Computed values

Zr2PtAl3 in P3m1, on the lattice of Ti2PtAl3 / r2SCAN / lowest optical phonon at the zone centre (negative if imaginary): 16.86 cm⁻¹
magnesium nickel nitride Mg$_2$NiN$_2$ in No. 12 / r2SCAN / lowest optical phonon at the zone centre (negative if imaginary): 142.9 cm⁻¹
Sr-Ca-Al compound SrCaAl in No. 129, using the SrCaZn cell parameters / HSE06 / lowest optical phonon at the zone centre (negative if imaginary): 73.88 cm⁻¹
MgPb4Se2Te3 in R3m / HISS / mean electron effective mass: 0.57 m_e